When neutral Cl$_\text{Se}$ in Rb$_{2}$SeCl$_{6}$ (Fm-3m, No. 225) (periodic cell with 36 atoms) is calculated with LDA, the total spin moment m$_{s}$ of the cell is 1 μB and the largest local magnetic moment (spin contribution) is 0.370 μB.
When a (11-20)-oriented surface of MgVN$_{2}$ (R-3m, No. 166) (8.7 Å slab) is calculated with r2SCAN, the vacuum work function is 3.34 eV.
We ran PBEsol on a (100)-oriented surface of Fe$_{2}$Pd$_{3}$Ni (C2/m, No. 12) (15.8 Å slab) and found that its average nearest-neighbor distance is 2.548 angstrom, its height difference between the highest and lowest nuclei in the film is 14.38 angstrom and its shortest interatomic distance d$_{min}$ is 2.459 angstrom.
We ran PBEsol+DMFT on LaCo (P6$_{3}$/mmc, No. 194) and found that its largest long-lived d-shell local moment in the paramagnetic state is 0.431 μB and its maximum short-time (τ = 0) d-shell moment is 1.471 μB.
When a (11-20)-oriented surface of Ir$_{2}$BiO$_{6}$ (P-31m, No. 162) (7.9 Å slab) is calculated with r2SCAN (remark: not the ground state), the magnetic moment is 0.20 μ_B/atom.
When Ca$_\text{Ag}$ in Ag$_{3}$NO$_{3}$Se (R3c, No. 161) (1 in every 12 substituted) is calculated with r²SCAN+D3(BJ)-ATM+SOC (remark: doubtful: it includes the strain energy of another functional's geometry), the ΔE$_{sub}$ is -4.52 eV.
We ran HSE06 on neutral v$_\text{Au}$ in Y$_{2}$AuZn (P4/mmm, No. 123) (periodic cell with 32 atoms) and found that its density of states within about 0.4 eV of the Fermi energy is 0.537 states/eV per atom.
When FeCoAs$_{4}$ (P2/m, No. 10) is calculated with HSE12s, the density of states within about 0.4 eV of the Fermi energy is 0.100 states/eV per atom, the spin polarization P close to the Fermi level is 42.74 % and the largest local magnetic moment (spin contribution) is 1.173 μB.
When Hf3Ga3Al4Tl2 (F222) is calculated with PBEsol, the ΔE$_{f}$ is -0.28 eV per atom.
We ran LDA on the (100) surface of LaIrRhSnP (P4/nmm) (8.2 Å film) and found that its density of states within about 0.2 eV of the Fermi energy is 0.661 states/eV per atom.
We ran r2SCAN on Mg$_\text{Ti}$ in β′-TiCu$_{4}$ (1 in every 6 substituted) and found that its density of states within about 0.4 eV of the Fermi energy is 0.330 states/eV per atom.
We ran PBEsol on NaLi5Te2F2 (I4/mmm) (remark: doubtful) and found that its m$_{h}$* (harmonic average over directions) is 0.345 m_e.
We ran r2SCAN on a neutral Ge vacancy (site 8 of 8) in SnGe2 (Pmm2) (24-atom cell) and found that its average displacement of first-nearest-neighbor atoms away from the defect site is -0.383 angstrom and its maximum host-atom displacement Δr$_{max}$ is 0.531 angstrom.
We ran HSE06 on B$_{4}$P$_{2}$AsSb (Cm, No. 8) and found that its calculated largest spacing between adjacent energy levels near the Fermi level is 1.308 eV and its calculated HOMO-LUMO gap is 1.308 eV.
We ran optB86b-vdW on SrNiSn2 (P21/m) and found that its density of states within about 0.4 eV of the Fermi energy is 0.505 states/eV per atom.
When Zr$_{3}$TaS$_{8}$ (R-3m, No. 166) is calculated with LDA (remark: doubtful: it includes the strain energy of another functional's geometry), the ΔE$_{f}$ is -1.54 eV per atom.
When neutral v$_\text{Pd}$ (7-fold site) in Ca$_{3}$Pd$_{7}$Ag$_{2}$ (C2/m, No. 12) (periodic cell with 36 atoms) is calculated with HSE06, the density of states within about 0.4 eV of the Fermi energy is 0.271 states/eV per atom.
When neutral v$_\text{Rh}$ in Mg$_{6}$RhAg (I4/mmm, No. 139) (periodic cell with 72 atoms) is calculated with r2SCAN, the average displacement of first-nearest-neighbor atoms away from the defect site is 0.027 angstrom and the maximum host-atom displacement Δr$_{max}$ is 0.090 angstrom.
When neutral Va$_\text{C}$ in V$_{2}$CGe (R3m, No. 160) (28-atom cell, chemical potentials of the pure elements) is calculated with MACE-MPA-0 (machine-learned potential), the formation enthalpy is 2.02 eV.
We ran rVV10 on an ultrathin sheet of MoVPt$_{2}$Se$_{8}$ (P2, No. 3) (2L) and found that its magnetic moment is 0.08 μ_B/atom.
When a neutral vanadium-on-Mn antisite defect in a sheet of VMn$_{3}$Te$_{8}$ (periodic cell with 36 atoms) is calculated with HSE06, the vacuum work function is 5.38 eV.
When PtPd$_{3}$Ni$_{4}$Si$_{8}$ (Pm, No. 6) is calculated with PBEsol, the density of states within about 0.4 eV of the Fermi energy is 0.265 states/eV per atom.
When a neutral Al-on-Sc antisite (site 1 of 2) in Sc2GaAl2N5 (Imm2) (50-atom cell) is calculated with HISS, the calculated largest spacing between adjacent energy levels near the Fermi level is 4.294 eV and the calculated HOMO-LUMO gap is 4.294 eV.
We ran EV93 on N$_\text{O}$ in CrGaB$_{2}$O$_{6}$ (R-3, No. 148) (1 in every 24 substituted) and found that its total spin moment m$_{s}$ of the cell is 11 μB and its largest local magnetic moment (spin contribution) is 2.858 μB.